DFT results

With r2SCAN meta-GGA, we obtain for Ca3Ir7B2 [R-3m, no. 166] a theoretical Eg^SOC of 0.00 eV.